| compound | space group | functional | magnetic moment [Bohr magnetons per atom] |
|---|---|---|---|
| tetragonal LiB2H7 | I-4, #82 | PBE | 0.00 |